Simulation summary

With DFT (PBEsol), we obtain for H4SnNBr3 in R3 an atomic volume of 21 A^3/atom.
Calculations on MgAu$_2$SiS$_2$Se$_2$ in C2 with PET-MAD-S 1.6 (machine-learned potential) yield an atomic volume of 24 A^3/atom.
With DFT (r2SCAN), we obtain for AuSbSn in R$\bar{3}$m (remark: doubtful: it relaxed to a cell whose proportions differ from the given one's by over 8%) an atomic volume of 27 A^3/atom.
With rigid-ion Morse (force field), we obtain for Sr$_3$Al$_2$O$_6$ (tristrontium aluminate) in I4/mmm ((100)-plane biaxial strain: -1.2%) an elastic strain energy of 1.171 meV per atom and an average in-plane stress (tensile positive) of -1.235 GPa.
With r²SCAN+D3(BJ), we obtain for C$_7$H$_8$P$_4$Te in P2$_1$ a ρ of 2.176 g/cc, a nearest-neighbor distance averaged over all atoms of 1.317 Å, a cell parameter a of 4.863 Å, a lattice parameter b of 6.967 Å, a lattice constant c of 15.52 Å and a β angle of the conventional unit cell of 94.33 deg.
Calculations on BaCoZnAl in R3m with GAM yield a formation enthalpy of 0.3 eV atom⁻¹.
Calculations on AgAlSnS$_4$ in C2 (in the unit cell of AgAlGeS$_4$) with DFT (PBEsol) yield a conduction-band effective mass of 0.26 m_0.
Calculations on Fe$_3$C (iron carbide) in R$\bar{3}$c (two-up, one-down spin sequence) with PBEsol+SOC yield an electronic density of states near the Fermi level (within about 0.2 eV) of 1.186 states/eV per atom, a largest on-site spin moment of 1.669 Bohr magnetons, a largest absolute orbital contribution to an atom's magnetic moment of 0.047 Bohr magnetons and a ΔE vs. the FM-start solution of 89.94 meV per Fe atom.
Calculations on MgMn$_6$Se$_5$Te$_2$ in R3m with DFT (r2SCAN) yield a ρ of 4.285 g/cc, a nearest-neighbor distance averaged over all atoms of 2.601 Å, a cell parameter a of 4.287 Å, a lattice constant c of 73.32 Å and a mean Mn-site bond distance (CN = 4) of 2.616 Å.
Calculations on Nb$_4$P$_5$ in I4/m ((001)-plane biaxial strain: +0.5%) with DFT (PBEsol) yield an electronic density of states near the Fermi level (within about 0.2 eV) of 0.538 states/eV per atom, an elastic strain energy of 0.717 meV per atom and an average in-plane stress (tensile positive) of 1.778 GPa.
Calculations on Sc$_8$Co$_4$SnSb$_3$ in Cm with DFT (r2SCAN) yield an atomic volume of 19 A^3/atom.
With DFT (r2SCAN), we obtain for Ba$_2$SiO$_4$ (barium orthosilicate) in P2$_1$/m ((100) biaxial strain, ε$_∥$ = -3.6%, ε$_⊥$ = 0) an average in-plane stress (tensile positive) of -5.807 GPa.
With PBEsol+DMFT, we obtain for Fe in Fm-3m (+1.5% uniaxial strain along [111]) a largest screened d-shell local moment in the paramagnetic phase of 0.635 Bohr magnetons, a largest instantaneous d-shell magnetic moment of 1.927 Bohr magnetons and a quasiparticle mass enhancement factor m*/m$_b$ of 1.922.
With hybrid DFT (HSE06), we obtain for Pt$_3$Pb$_3$Se$_5$Te in P3m1 (remark: doubtful: it includes the strain energy of another functional's geometry) a formation enthalpy of -0.3 eV atom⁻¹.
Calculations on MoZn in I4/mmm ((100)-plane biaxial strain: +2%) with hybrid DFT (HSE06) yield an atomic volume of 15 A^3/atom.
With DFT (r2SCAN), we obtain for Mg$_2$Au$_2$Ga in Immm ((010)-plane biaxial strain: +2%) an electronic density of states near the Fermi level (within about 0.2 eV) of 0.278 states/eV per atom, an elastic strain energy of 5.252 meV per atom and an average in-plane stress (tensile positive) of 2.295 GPa.